{"formula": "Sr3Cu2", "sg": "R-3", "xc": "r²SCAN", "E_f [eV/atom]": 0.0}
{"formula": "lithium europium iron nitride (LiEu₂Fe₂N₃)", "sg": "C2/c, #15", "xc": "r²SCAN", "E_f [eV/atom]": -0.8}
{"formula": "VCrNiIr", "sg": "Pmmm", "xc": "r²SCAN", "E_f [eV/atom]": -0.3}
{"formula": "intermetallic ZnGa₃Al₃", "sg": "P6₃/m, #176", "xc": "r²SCAN", "E_f [eV/atom]": 0.1}
{"formula": "C6H8N2O4S", "sg": "P21/m", "xc": "r2SCAN+rVV10", "E_f [eV/atom]": -0.5}
{"formula": "Cs₂GeOS₂", "sg": "C2/m, #12", "xc": "r2SCAN+rVV10", "E_f [eV/atom]": -1.4}
{"formula": "intermetallic MoNi₆Pd", "sg": "P4/mmm, #123", "xc": "r²SCAN", "E_f [eV/atom]": 0.0}
{"formula": "La₄Te₂S₃", "sg": "Cmce, #64", "xc": "r2SCAN+rVV10", "E_f [eV/atom]": -2.2}
{"formula": "intermetallic SrNiZn₂Ga", "sg": "P4/mmm, #123", "xc": "r²SCAN", "E_f [eV/atom]": -0.3}
{"formula": "intermetallic Ca₅CuIn₄", "sg": "P4/mmm, #123", "xc": "r²SCAN", "E_f [eV/atom]": -0.4}
{"formula": "intermetallic Rh₆CuGa₅", "sg": "Cmmm, #65", "xc": "r²SCAN", "E_f [eV/atom]": -0.7}
{"formula": "La3CuO2Se3", "sg": "Pnma", "xc": "r²SCAN", "E_f [eV/atom]": -2.6}